DFT results

| Compound | Space group | Theory | Density [g/cm3] | Atomisation energy per atom [eV/atom] | Density of states at the Fermi energy [per eV per atom] |
|---|---|---|---|---|---|
| Sr6C | P-1 | r²SCAN | 2.64 | 2.68 | 0.50 |